Relaxed structures from a DFT study of an ordered monolayer of the thiol C11H24OS (R-SH → RS* + ½ H2, R = 11-hydroxyundecyl) on bare RuAl(110)

They can include metastable forms, forms that only their symmetry keeps from distorting, and reference structures, such as a clean host or a free molecule. Many lattices were held, and may come from another functional. Learned potentials proposed many of the starting structures, and made any amorphous part.

A slab (12 Al, 22 C, 46 H, 2 O, 12 Ru and 2 S atoms), relaxed in rev-vdW-DF2 with the first 12 atoms held:
96
Lattice="-5.9535 4.2098 0 -2.9768 -4.2098 0 0 0 42" pbc="T T F"
Ru -2.977 -2.105 1
Al -7.442 0 1
Al -4.465 0 1
Al -1.488 0 1
Ru -5.954 2.105 1
Ru -2.977 2.105 1
Al -4.465 -2.105 3.105
Al -1.488 -2.105 3.105
Ru -5.954 0 3.105
Ru -2.977 0 3.105
Ru 0 0 3.105
Al -4.465 2.105 3.105
Ru -5.95 -2.098 5.207
Ru -2.976 -2.108 5.208
Al -7.456 -0.014 5.249
Al -4.463 0.005 5.178
Al -1.476 0.007 5.243
Ru -5.959 2.106 5.216
Al -7.46 2.077 7.24
Al -4.436 -2.039 7.292
Al -4.478 2.021 7.285
Ru -5.992 -0.031 7.385
Ru -2.923 0.012 7.368
Ru -5.965 4.137 7.709
S -7.205 -0.022 9.341
S -1.755 0.209 9.356
H -2.522 -2.024 10.072
H -3.309 2.061 10.057
H -5.061 2.157 10.388
C -4.109 2.708 10.451
C -2.39 -1.052 10.572
H -3.398 -0.653 10.796
H -6.622 2.411 11.631
C -1.55 -1.167 11.835
H -5.845 -0.424 11.845
C -6.77 -1.034 11.864
H -1.168 -0.169 12.125
H -7.575 -0.368 12.225
H -2.745 1.403 12.532
H -2.786 -2.727 12.701
H -4.498 1.347 12.787
C -3.614 2.013 12.842
C -2.336 -1.763 13.009
H -3.183 -1.096 13.26
H -6.61 1.514 14.009
C -1.464 -1.975 14.247
C -6.407 -1.718 14.28
H -5.518 -1.058 14.335
H -0.954 -1.022 14.496
H -7.274 -1.09 14.565
H -2.386 0.756 15.054
H -4.151 0.679 15.215
H -2.716 -3.433 15.251
C -3.281 1.362 15.297
C -2.233 -2.461 15.476
H -3.057 -1.754 15.695
H -6.493 0.874 16.51
C -7.302 1.603 16.716
C -3.181 1.877 16.731
H -5.288 -1.651 16.814
H -6.795 2.57 16.911
H -4.074 2.496 16.952
H -2.156 0.179 17.612
H -3.926 0.089 17.694
H -8.537 0.188 17.794
C -3.066 0.783 17.79
C -8.064 1.175 17.971
H -2.941 -2.326 18.159
H -6.338 0.391 19.009
C -7.174 1.09 19.211
C -3.047 1.364 19.201
H -5.149 -2.174 19.31
H -3.94 2.01 19.32
H -6.706 2.078 19.392
H -3.851 -0.399 20.164
H -8.419 -0.324 20.275
H -2.094 -0.228 20.343
C -3.044 0.341 20.338
C -7.902 0.636 20.48
H -2.743 -2.847 20.739
H -6.151 -0.264 21.353
H -4.196 1.646 21.578
C -6.942 0.445 21.655
C -3.281 1.037 21.677
H -5.435 -2.464 21.885
H -6.435 1.401 21.883
H -4.121 -0.735 22.604
H -5.291 3.277 22.683
C -7.598 -0.087 22.927
C -3.481 0.122 22.879
H -2.516 -0.282 23.24
H -8.219 0.697 23.4
O -6.609 -0.526 23.877
H -6.736 -1.496 24.034
O -4.106 0.844 23.959
H -5 0.443 24.099

A slab (12 Al, 22 C, 46 H, 2 O, 12 Ru and 2 S atoms), relaxed in rev-vdW-DF2 with the first 12 atoms held:
96
Lattice="-5.9535 4.2098 0 -2.9768 -4.2098 0 0 0 42" pbc="T T F"
Ru -2.977 -2.105 1
Al -7.442 0 1
Al -4.465 0 1
Al -1.488 0 1
Ru -5.954 2.105 1
Ru -2.977 2.105 1
Al -4.465 -2.105 3.105
Al -1.488 -2.105 3.105
Ru -5.954 0 3.105
Ru -2.977 0 3.105
Ru 0 0 3.105
Al -4.465 2.105 3.105
Ru -5.95 -2.1 5.221
Ru -2.983 -2.105 5.212
Al -7.441 0.001 5.193
Al -4.447 0.011 5.244
Al -1.507 -0.004 5.239
Ru -5.949 2.103 5.197
Al -7.476 1.978 7.247
Al -4.457 -2.092 7.269
Al -4.434 2.245 7.289
Ru -5.88 0.018 7.374
Ru -0.092 -0.032 7.362
Ru -2.965 0.02 7.685
S -4.661 0.655 9.221
S -1.286 -0.576 9.283
H -3.062 -2.96 10.272
H -3.83 -1.036 10.715
C -0.887 0.605 10.668
C -4.436 -0.134 10.872
H -1.789 1.21 10.851
H -6.316 -1.18 11.069
H -3.827 0.595 11.432
C -5.714 -0.44 11.631
H -5.69 3.247 11.598
H -6.339 0.471 11.715
C -0.433 -0.161 11.909
H -2.143 -1.469 12.13
H -2.817 -3.681 12.54
C -1.574 -0.746 12.743
H -4.632 -1.818 12.894
C -5.329 -0.968 13.02
H -2.284 0.066 12.996
H -4.121 2.047 13.386
H -4.744 -0.189 13.548
H -6.437 1.916 13.803
C -6.482 -1.41 13.916
C -1.116 -1.415 14.039
H -7.153 -0.554 14.113
H -2.919 -2.563 14.412
H -6.417 3.492 14.599
C -2.269 -1.845 14.947
H -2.324 1.368 15.023
C -5.98 -1.994 15.239
H -2.91 -0.968 15.162
H -4.743 1.003 15.666
H -5.354 -1.239 15.754
H -7.111 0.869 16.048
C -4.108 1.749 16.184
C -1.802 -2.466 16.262
H -4.777 2.599 16.417
H -3.585 -3.627 16.662
H -7.107 2.465 16.797
C -2.939 -2.897 17.187
H -2.902 0.302 17.253
H -3.586 -2.027 17.411
C -3.58 1.145 17.487
H -5.297 -0.099 17.898
H -2.955 1.894 18.011
H -7.719 -0.155 18.246
C -4.687 0.664 18.422
C -8.381 0.699 18.488
H -5.38 1.503 18.626
H -1.204 -0.492 18.933
H -7.735 1.433 19.007
C -0.536 0.22 19.454
H -3.486 -0.741 19.558
H -4.15 -3.14 19.762
C -4.195 0.086 19.753
H -5.884 -1.225 20.081
H -3.627 0.855 20.309
H -5.211 2.933 20.325
C -5.355 -0.413 20.613
C -5.866 3.754 20.673
H -6.08 0.403 20.759
H -1.616 -1.699 21.194
H -8.182 0.26 21.197
C -0.877 -1.041 21.691
H -4.126 -1.671 21.89
C -4.934 -0.918 21.979
H -1.449 -0.235 22.196
O -6.088 -1.525 22.618
H -4.563 -0.076 22.591
H -5.189 2.632 22.647
O -6.136 2.372 22.661
H -5.878 -1.653 23.561

A slab (12 Al, 22 C, 46 H, 2 O, 12 Ru and 2 S atoms), relaxed in rev-vdW-DF2 with the first 12 atoms held:
96
Lattice="-5.9535 4.2098 0 -2.9768 -4.2098 0 0 0 42" pbc="T T F"
Ru -2.977 -2.105 1
Al -7.442 0 1
Al -4.465 0 1
Al -1.488 0 1
Ru -5.954 2.105 1
Ru -2.977 2.105 1
Al -4.465 -2.105 3.105
Al -1.488 -2.105 3.105
Ru -5.954 0 3.105
Ru -2.977 0 3.105
Ru 0 0 3.105
Al -4.465 2.105 3.105
Ru -5.955 -2.102 5.209
Ru -2.979 -2.113 5.207
Al -7.428 0.013 5.248
Al -4.477 -0.009 5.243
Al -1.489 -0.006 5.176
Ru -5.947 2.102 5.217
Al -4.447 2.13 7.242
Al -4.494 -2.172 7.289
Al -1.475 -2.025 7.288
Ru -8.891 0.027 7.384
Ru -3.027 -0.014 7.365
Ru -5.945 0.072 7.715
S -4.195 -0.219 9.343
S -7.687 -0.002 9.347
H -2.758 -2.141 10.076
H -3.388 1.985 10.098
H -6.963 2.06 10.431
C -7.885 1.459 10.475
C -3.576 1.018 10.588
H -2.597 0.582 10.864
H -5.332 1.812 11.542
H -3.121 -3.938 11.82
C -4.489 1.147 11.796
C -8.205 0.957 11.876
H -4.926 0.158 12.04
H -7.361 0.355 12.262
H -3.464 -1.574 12.507
H -6.272 -1.55 12.802
C -2.57 -2.123 12.859
H -1.737 -1.392 12.868
C -3.782 1.694 13.04
H -2.969 1.002 13.339
H -5.549 2.596 13.897
C -4.763 1.875 14.198
H -3.625 -3.392 14.255
C -2.803 -2.648 14.276
H -5.288 0.914 14.372
H -7.856 1.011 14.61
H -4.057 -1.033 14.997
C -3.136 -1.567 15.304
H -2.327 -0.808 15.316
H -6.623 -0.891 15.372
C -4.139 2.336 15.514
H -3.339 1.63 15.813
H -5.971 3.144 16.337
C -5.175 2.434 16.634
H -4.125 -2.898 16.693
C -3.316 -2.139 16.709
H -5.674 1.449 16.739
H -2.395 -2.685 16.996
H -4.556 -0.552 17.518
C -3.628 -1.097 17.782
H -2.819 -0.338 17.799
H -7.16 -0.344 17.931
C -4.608 2.844 17.993
H -3.766 2.174 18.255
H -0.551 -0.758 18.849
H -6.082 1.757 19.124
C -5.658 2.782 19.101
H -4.607 -2.435 19.176
C -3.764 -1.716 19.172
H -2.856 -2.313 19.386
H -4.884 -0.121 20.135
H -3.125 0.04 20.246
C -3.951 -0.696 20.295
H -7.832 -0.015 20.544
C -5.137 3.124 20.498
H -4.208 2.553 20.694
H -1.155 -0.876 21.362
H -6.404 1.716 21.53
C -6.167 2.796 21.58
C -3.956 -1.348 21.679
H -4.853 -1.981 21.805
H -3.086 -2.024 21.763
H -3.14 0.45 22.565
C -3.873 -0.343 22.817
H -4.849 0.142 23.004
C -5.725 3.103 23.01
H -8.707 -0.014 23.198
H -4.687 2.758 23.162
H -1.487 -1.489 23.956
O -3.431 -1.047 24.001
O -6.508 2.405 23.982
H -3.628 -0.5 24.784

A slab (8 Al, 11 C, 23 H, 1 O, 8 Ru and 1 S atoms), relaxed in rev-vdW-DF2 with the first 8 atoms held:
52
Lattice="-2.9768 4.2098 0 -2.9768 -4.2098 0 0 0 42" pbc="T T F"
Ru -2.977 -2.105 1
Al -4.465 0 1
Al -1.488 0 1
Ru -2.977 2.105 1
Al -1.488 -2.105 3.105
Ru -2.977 0 3.105
Ru 0 0 3.105
Al -1.488 2.105 3.105
Ru -2.973 -2.111 5.206
Al -4.463 -0.006 5.168
Ru -2.981 2.101 5.206
Al -1.491 -0.002 5.271
Al -4.466 -2.082 7.262
Al -4.466 2.101 7.288
Ru -5.918 0.023 7.433
Ru -3.017 0.023 7.44
S -1.487 -0.081 9.201
H -1.617 2.282 9.868
H -2.253 -2.63 10.345
C -1.411 1.332 10.401
C -3.036 -2.845 11.096
H -2.24 1.149 11.108
H -2.8 -3.843 11.511
H -3.291 -0.816 11.807
H -3.855 2.83 12.06
C -2.987 -1.801 12.214
C -1.599 -1.69 12.841
H -3.73 -2.053 12.995
H -4.242 1.518 13.178
H -1.898 0.277 13.695
H -5.396 -0.214 13.852
C -1.54 -0.721 14.02
C -3.119 3.623 14.624
H -2.248 -1.053 14.803
H -2.745 2.62 14.909
H -3.466 -2.88 15.57
H -3.969 0.896 15.648
C -3.07 -3.878 15.844
C -4.642 0.486 16.425
H -0.776 -0.057 16.623
H -4.236 -0.511 16.684
H -2.047 -1.84 17.422
H -2.519 1.98 17.41
C -4.589 1.38 17.664
C -3.168 1.561 18.199
H -2.755 0.572 18.472
H -5.225 0.947 18.456
H -0.633 -0.768 19.169
C -3.118 2.484 19.41
O -4.756 -1.37 19.8
H -4.307 -2.174 20.12
H -3.667 2.033 20.259

A slab (8 Al, 11 C, 23 H, 1 O, 8 Ru and 1 S atoms), relaxed in rev-vdW-DF2 with the first 8 atoms held:
52
Lattice="5.9535 0 0 0 4.2098 0 0 0 42" pbc="T T F"
Al 1.488 0 1
Al 4.465 0 1
Ru 0 2.105 1
Ru 2.977 2.105 1
Ru 0 0 3.105
Ru 2.977 0 3.105
Al 1.488 2.105 3.105
Al 4.465 2.105 3.105
Ru 2.988 2.091 5.211
Ru 5.942 2.092 5.212
Al 1.487 4.199 5.242
Al 4.467 4.196 5.179
Al 1.487 2.111 7.207
Ru 2.988 0.025 7.421
Ru 5.942 0.025 7.439
Al 4.468 2.12 7.374
S 1.501 4.122 9.177
H 3.43 2.053 10.24
H 0.956 1.958 10.411
C 1.56 1.064 10.633
H 3.602 0.477 11.017
C 2.992 1.4 11.018
H 1.048 0.486 11.425
H 4.967 3.09 12.013
C 3.089 2.077 12.386
H 2.478 3.001 12.394
H 5.139 1.49 12.742
C 4.529 2.413 12.775
H 2.647 1.416 13.158
H 0.568 4.073 13.819
C 4.645 3.048 14.16
H 4.031 3.969 14.197
H 0.743 2.46 14.517
C 0.128 3.379 14.564
H 4.204 2.362 14.911
H 2.104 0.829 15.598
H 5.575 0.703 16.004
C 0.242 3.998 15.957
C 1.679 0.13 16.347
H 2.303 3.427 16.291
H 5.767 3.304 16.707
H 3.657 1.802 17.31
C 1.809 0.752 17.738
H 1.17 1.653 17.802
H 3.897 0.213 18.052
C 3.256 1.114 18.078
H 1.401 0.051 18.492
C 3.401 1.784 19.431
H 2.769 2.691 19.474
O 4.791 2.126 19.62
H 3.06 1.103 20.238
H 4.856 2.815 20.306

A slab (8 Al, 11 C, 23 H, 1 O, 8 Ru and 1 S atoms), relaxed in rev-vdW-DF2 with the first 8 atoms held:
52
Lattice="-2.9768 4.2098 0 -2.9768 -4.2098 0 0 0 42" pbc="T T F"
Ru -2.977 -2.105 1
Al -4.465 0 1
Al -1.488 0 1
Ru -2.977 2.105 1
Al -1.488 -2.105 3.105
Ru -2.977 0 3.105
Ru 0 0 3.105
Al -1.488 2.105 3.105
Ru -2.98 -2.112 5.196
Al -1.509 0.008 5.223
Ru -2.974 2.105 5.198
Al -4.452 -0.004 5.261
Al -1.474 -1.992 7.217
Al -4.442 -2.122 7.271
Ru -5.917 0.007 7.389
Ru -2.985 0.055 7.516
H -2.509 -0.682 9.174
S -4.691 0.716 9.209
C -3.348 -0.336 9.931
H -3.805 -1.289 10.247
H -2.178 1.314 10.639
H -0.79 -0.787 10.808
C -2.596 0.376 11.048
C -1.474 -0.489 11.626
H -3.306 0.664 11.846
H -1.904 -1.427 12.025
H -3.21 -3.069 12.307
H -4.847 -0.981 12.541
C -0.687 0.22 12.725
C -2.567 3.56 13.337
H -1.376 0.558 13.524
H -3.018 2.633 13.742
H -4.319 0.987 14.044
H -2.949 -1.119 14.264
C -4.761 0.053 14.445
C -3.655 -0.805 15.058
H -5.461 0.374 15.24
H -4.095 -1.74 15.454
H -2.438 0.832 15.765
H -1.109 -1.316 15.99
C -2.886 -0.095 16.172
C -1.784 -0.956 16.79
H -3.587 0.228 16.965
H -2.231 -1.862 17.24
H -0.507 0.683 17.404
H -2.217 2.715 17.629
C -0.969 -0.217 17.851
C -2.845 3.132 18.442
H -1.63 0.138 18.663
H -3.282 2.282 19
O -5.023 -0.25 19.311
H -4.405 -0.823 19.801

A slab (20 Al, 22 C, 46 H, 2 O, 20 Ru and 2 S atoms), relaxed in rev-vdW-DF2 with the first 20 atoms held:
112
Lattice="2.9768 8.4196 0 -5.9535 4.2098 0 0 0 42" pbc="T T F"
Ru -2.977 2.105 1
Ru 0 2.105 1
Al -4.465 4.21 1
Al -1.488 4.21 1
Al 1.488 4.21 1
Ru -2.977 6.315 1
Ru 0 6.315 1
Al -1.488 8.42 1
Al 1.488 8.42 1
Ru -2.977 10.524 1
Ru 0 0 3.105
Al -1.488 2.105 3.105
Ru -2.977 4.21 3.105
Ru 0 4.21 3.105
Al -4.465 6.315 3.105
Al -1.488 6.315 3.105
Al 1.488 6.315 3.105
Ru -2.977 8.42 3.105
Ru 0 8.42 3.105
Al -1.488 10.524 3.105
Ru -2.966 2.108 5.21
Ru 0 2.098 5.213
Al -1.483 4.209 5.184
Al 1.489 4.218 5.202
Ru -2.983 6.315 5.187
Ru 0.009 6.331 5.202
Al 1.49 8.425 5.175
Ru -2.986 10.531 5.217
Al -4.473 4.211 5.262
Al -1.488 8.424 5.258
Al -1.491 6.272 7.217
Al -1.485 10.508 7.227
Ru -0.024 4.201 7.29
Al -4.464 6.367 7.273
Al -1.5 2.116 7.357
Ru -2.999 4.198 7.419
Al 1.495 6.258 7.359
Ru -2.948 8.387 7.444
Ru 0.062 8.394 7.447
Ru 2.93 8.395 7.463
S -4.474 4.474 9.211
S -1.448 8.165 9.227
H -1.425 5.723 9.533
H -1.531 10.595 10.013
H 0.876 6.808 10.149
C -1.267 6.594 10.207
H -2.152 3.275 10.273
C -4.29 3.145 10.491
H 0.377 4.385 10.555
C 0.095 6.509 10.877
H -2.101 6.602 10.927
C -2.889 3.166 11.093
H 0.295 9.45 11.17
H -2.097 11.764 11.241
H -3.395 9.496 11.332
C 0.407 5.105 11.4
H -0.43 2.055 11.674
H -2.774 4.054 11.745
H 0.148 7.237 11.706
C -2.579 1.883 11.866
H -3.906 7.111 11.953
H -0.376 4.785 12.114
C 1.776 5.044 12.078
H 2.074 8.15 12.431
C -1.175 1.869 12.472
C -3.864 7.907 12.724
H -1.717 8.181 12.709
H -0.352 10.148 12.666
H 1.831 5.833 12.853
H -4.652 4.977 13.114
H -1.074 2.705 13.192
C 2.127 8.97 13.173
H -2.147 5.758 13.291
C -2.507 7.891 13.429
H -4.656 7.656 13.454
H -2.161 11.017 13.754
C -5.437 4.736 13.856
H 1.341 8.749 13.921
C -2.153 6.549 14.067
H -0.01 6.851 14.077
H -2.501 8.668 14.216
H -2.97 3.65 14.505
C -2.138 11.817 14.519
H -5.393 5.536 14.619
H -0.491 4.431 14.671
H -2.946 6.266 14.782
C -0.808 6.565 14.791
H -0.473 9.671 15.069
C -3.762 3.379 15.228
H -2.934 11.566 15.245
H 1.7 5.497 15.325
C -0.445 5.228 15.438
H -0.833 7.354 15.566
H -1.276 2.312 15.785
H -4.717 7.3 15.913
C -0.445 10.447 15.857
H -3.753 4.166 16.007
C 0.942 5.228 16.082
H -1.21 4.967 16.193
H 1.255 8.318 16.27
C -2.043 2.016 16.522
H -1.226 10.159 16.586
C 1.316 3.886 16.681
H 0.994 5.999 16.873
C 1.308 9.075 17.076
O -3.279 8.185 17.161
H -2.005 2.762 17.337
H 0.631 3.616 17.505
O -0.327 0.73 17.599
H -3.071 7.36 17.635
H 2.895 8.27 17.94
H 0.597 8.772 17.87

A slab (20 Al, 22 C, 46 H, 2 O, 20 Ru and 2 S atoms), relaxed in rev-vdW-DF2 with the first 20 atoms held:
112
Lattice="-8.9303 8.4196 0 -2.9768 -4.2098 0 0 0 42" pbc="T T F"
Ru -2.977 -2.105 1
Al -4.465 0 1
Al -1.488 0 1
Ru -8.93 2.105 1
Ru -5.954 2.105 1
Ru -2.977 2.105 1
Al -10.419 4.21 1
Al -7.442 4.21 1
Al -4.465 4.21 1
Ru -8.93 6.315 1
Al -4.465 -2.105 3.105
Al -1.488 -2.105 3.105
Ru -5.954 0 3.105
Ru -2.977 0 3.105
Ru 0 0 3.105
Al -7.442 2.105 3.105
Al -4.465 2.105 3.105
Ru -8.93 4.21 3.105
Ru -5.954 4.21 3.105
Al -7.442 6.315 3.105
Ru -2.971 -2.101 5.215
Al -4.459 -0.001 5.193
Al -1.485 0.003 5.218
Ru -8.937 2.094 5.211
Ru -5.957 2.112 5.198
Ru -2.971 2.112 5.201
Al -10.423 4.212 5.187
Al -4.468 4.201 5.244
Ru -8.933 6.308 5.213
Al -7.445 4.216 5.25
Al -7.443 2.093 7.21
Al -4.475 -2.133 7.344
Ru -3.009 -0.021 7.314
Al -4.497 2.05 7.251
Ru -11.855 4.243 7.302
Al -7.422 6.363 7.302
Ru -5.99 -0.041 7.4
Ru -8.9 4.239 7.414
Al -10.383 6.358 7.378
Ru -5.947 4.202 7.674
S -7.213 0.106 9.349
S -7.647 3.941 9.316
H -3.518 1.193 9.493
H -7.375 6.208 10.211
C -3.404 1.723 10.469
H -2.352 2.058 10.522
H -5.405 2.543 10.496
H -3.137 -1.096 10.601
C -4.362 2.895 10.559
C -7.741 5.257 10.635
H -8.823 5.35 10.838
H -4.821 0.505 11.539
H -4.227 3.398 11.532
C -2.959 -0.577 11.564
H -1.87 -0.38 11.608
C -3.738 0.736 11.59
H -5.884 4.815 11.628
H -7.387 2.724 11.667
H -2.893 -3.396 11.88
C -6.959 4.836 11.877
C -7.39 3.489 12.467
H -3.582 1.233 12.569
H -7.069 5.633 12.637
H -4.481 -1.61 12.69
C -3.383 -1.463 12.734
C -2.707 -2.829 12.814
H -8.443 3.554 12.808
H -10.539 5.717 12.882
H -6.837 0.911 13.224
H -5.443 3.021 13.268
H -8.752 7.028 13.257
C -6.495 3.009 13.609
H -3.2 -0.917 13.682
H -1.335 0.488 13.949
C -3.21 -3.624 14.018
C -6.837 1.6 14.093
H -10.423 3.489 14.245
C -8.547 7.618 14.171
H -7.864 1.587 14.505
H -6.545 3.711 14.461
H -8.71 4.873 14.642
H -6.19 -1.013 14.708
H -4.827 1.133 14.73
H -3.021 -3.038 14.94
C -5.855 1.08 15.142
H -1.253 -1.61 15.328
C -9.079 6.872 15.394
C -8.496 5.468 15.548
C -6.137 -0.351 15.596
H -7.396 5.529 15.64
H -5.87 1.756 16.019
H -4.094 -0.877 16.059
H -4.16 3.812 16.069
H -2.533 1.229 16.178
H -8.859 7.461 16.304
C -5.083 -0.895 16.559
O -8.566 3.385 16.744
H -10.172 4.734 16.7
C -9.066 4.737 16.749
C -2.393 1.896 17.049
H -3.316 -2.928 17.358
H -4.995 -0.218 17.43
H -8.966 2.91 17.496
H -1.892 -0.716 17.645
H -3.354 1.886 17.598
H -8.775 5.256 17.685
C -4.256 -2.872 17.937
C -1.592 -0.046 18.474
H -4.063 -2.191 18.785
O -0.409 -0.554 19.124
H -2.435 0.002 19.189
H -9.57 7.031 19.571

A slab (20 Al, 22 C, 46 H, 2 O, 20 Ru and 2 S atoms), relaxed in rev-vdW-DF2 with the first 20 atoms held:
112
Lattice="-8.9303 8.4196 0 -2.9768 -4.2098 0 0 0 42" pbc="T T F"
Ru -2.977 -2.105 1
Al -4.465 0 1
Al -1.488 0 1
Ru -8.93 2.105 1
Ru -5.954 2.105 1
Ru -2.977 2.105 1
Al -10.419 4.21 1
Al -7.442 4.21 1
Al -4.465 4.21 1
Ru -8.93 6.315 1
Al -4.465 -2.105 3.105
Al -1.488 -2.105 3.105
Ru -5.954 0 3.105
Ru -2.977 0 3.105
Ru 0 0 3.105
Al -7.442 2.105 3.105
Al -4.465 2.105 3.105
Ru -8.93 4.21 3.105
Ru -5.954 4.21 3.105
Al -7.442 6.315 3.105
Ru -2.977 -2.103 5.22
Al -4.468 -0.003 5.181
Al -1.484 -0.001 5.21
Ru -8.928 2.1 5.211
Ru -5.953 2.114 5.209
Ru -2.97 2.104 5.199
Al -10.423 4.211 5.186
Ru -8.937 6.308 5.205
Al -7.439 4.218 5.251
Al -4.465 4.206 5.251
Al -7.432 2.113 7.241
Ru -3.026 -0.041 7.288
Al -4.486 2.052 7.257
Ru -11.864 4.245 7.3
Al -7.418 6.374 7.274
Al -4.506 -2.155 7.373
Ru -5.981 -0.041 7.407
Ru -8.901 4.245 7.407
Al -10.385 6.357 7.376
Ru -5.951 4.239 7.68
S -7.218 -0.047 9.364
S -7.659 4.209 9.352
H -4.732 1.777 9.599
H -7.783 6.632 9.779
H -2.254 2.119 10.23
C -4.371 2.563 10.294
C -7.778 5.734 10.427
H -3.482 0.01 10.615
H -8.667 1.648 10.948
H -8.777 5.645 10.894
C -3.085 2.101 10.962
H -5.177 2.719 11.029
C -3.282 0.67 11.483
C -6.664 5.793 11.465
H -1.191 0.114 11.674
H -5.782 -1.424 11.783
H -6.827 3.674 11.806
H -2.522 -1.982 11.907
H -9.751 2.528 12.036
H -4.196 0.637 12.111
C -2.112 0.107 12.291
C -6.684 4.591 12.409
H -7.51 0.257 12.617
C -2.397 -1.314 12.783
H -7.578 4.649 13.057
H -1.909 0.765 13.158
H -9.284 6.508 13.203
H -3.374 -1.321 13.309
H -5.607 2.264 13.252
H -10.711 4.443 13.347
C -5.431 4.413 13.266
C -10.264 6.528 13.719
H -8.307 1.035 13.989
C -5.459 3.071 13.998
H -3.32 2.787 14.192
C -10.614 5.124 14.217
H -1.204 -1.215 14.586
H -6.355 3.032 14.647
H -2.687 -3.272 14.687
H -4.513 0.61 14.674
H -8.606 4.517 14.749
C -4.223 2.745 14.834
H -7.133 6.687 14.787
C -9.609 4.539 15.211
C -4.333 1.359 15.471
H -2.209 0.967 15.64
H -4.085 3.511 15.621
C -9.974 3.128 15.673
H -3.458 -1.187 16.032
H -5.23 1.325 16.12
H -7.96 2.429 16.083
H -9.519 5.202 16.091
H -6.572 4.684 16.203
H -7.98 7.359 16.183
C -3.111 0.93 16.282
C -8.932 2.506 16.605
C -3.266 -0.477 16.861
H -1.154 -0.947 17.005
H -2.934 1.653 17.101
C -6.358 5.331 17.076
H -2.512 -3.048 17.398
H -4.167 -0.508 17.502
H -8.771 3.158 17.482
C -2.049 -0.95 17.654
H -7.28 5.386 17.687
O -5.269 4.779 17.845
C -2.235 -2.349 18.212
H -5.552 3.917 18.201
H -1.838 -0.254 18.487
O -9.927 5.661 18.824
H -3.056 -2.358 18.955
H -10.07 4.803 19.262
